Simulation summary

r²SCAN run on rhombohedral InZnPS (R3m) finished: elastic Debye temperature = 318.9 K
r²SCAN run on monoclinic In2Au3Pd2 (C2/m) finished: elastic Debye temperature = 185.9 K